Computed values

Compound & System & Functional & Remark & Change in adsorption energy relative to the clean surface (positive = weaker binding) [eV] \\
\hline
H₂(ad) on a Ru(101̄5) slab preloaded with 2.4 C5H4Et groups per nm² & 1.69 nm² cell & rev-vdW-DF2 & this method missed its lab check on clean surfaces; it may split as it lands; the clean surface's cell may differ in width & 0.33 \\
N₂ adsorbed on Mo(110) already carrying 16.9 Si adatoms per square nanometre & 1.12 nm² cell & r2SCAN+rVV10//rev-vdW-DF2 & the same calculation in rev-vdW-DF2 missed its lab check on clean surfaces; it binds differently on the clean surface & 1.67 \\